GeHf3O8 (Pmmm) was studied in PW91, where its hole effective mass (harmonic mean over directions) equals 2.059 m_e.
Within PBE, CdZn3S2Te2 (P-4m2) (remark: doubtful) is found to have a hole effective mass (harmonic mean over directions) of 0.217 m_e.
Within r²SCAN, Na2SrSiS4 (P-421m, tetragonal) (remark: doubtful) is found to have a hole effective mass (harmonic mean over directions) of 4.949 m_e.
Within PBE, Ga4AlAs5 (Cm) (+2% uniaxial strain along [010]) is found to have a hole effective mass (harmonic mean over directions) of 0.062 m_e, an elastic strain energy of 3.017 meV atom⁻¹ and a uniaxial normal stress (compression negative) of 1.988 GPa.